Computed values

reaction Mo(N(CH3)2)4(g) + 20/3 O3(g) → Mo(s) + 8 CO2(g) + 12 H2(g) + 4 NO(g)
functional: optB88-vdW//rev-vdW-DF2
remark: this method missed its lab check, putting depositions too far uphill
electronic reaction energy: -34.26 eV
reaction free energy with each gas at 1 bar (200 °C): -46.41 eV
reaction free energy with each gas at 1 bar (300 °C): -48.49 eV
reaction free energy with each gas at 1 bar (400 °C): -50.58 eV